{"compound": "In4Sb3As", "space_group": "No. 215", "method": "HSE06", "calculated E_gap [eV]": 0.23}
{"compound": "Cu3Al2(SeO3)6", "space_group": "No. 14", "method": "HSE06", "calculated E_gap [eV]": 3.16}
{"compound": "Tl2Cu(CO3)2", "space_group": "P21/c", "method": "HSE06", "calculated E_gap [eV]": 3.26}
{"compound": "C2H4Cl2", "space_group": "No. 62", "method": "HSE06", "calculated E_gap [eV]": 6.87}
{"compound": "WCr3B4", "space_group": "No. 44", "method": "r2SCAN", "calculated E_gap [eV]": 0.00}
{"compound": "CoPdSn4", "space_group": "No. 166", "method": "r2SCAN", "calculated E_gap [eV]": 0.00}
{"compound": "Pa2SnS6", "space_group": "No. 15", "method": "HSE06", "calculated E_gap [eV]": 2.20}
{"compound": "Rb2CeSnS4", "space_group": "P2/m", "method": "r2SCAN+rVV10", "calculated E_gap [eV]": 0.28}
{"compound": "C3H6N10O", "space_group": "No. 14", "method": "HSE06", "calculated E_gap [eV]": 2.14}
{"compound": "NaBaScF6", "space_group": "No. 163", "method": "r2SCAN", "calculated E_gap [eV]": 7.84}
{"compound": "Tl3Pr2AcS6", "space_group": "No. 12", "method": "HSE06", "remark": "4f levels left out", "calculated E_gap [eV]": 2.38}
{"compound": "KMnPuSe3", "space_group": "No. 63", "method": "r2SCAN+rVV10", "calculated E_gap [eV]": 0.76}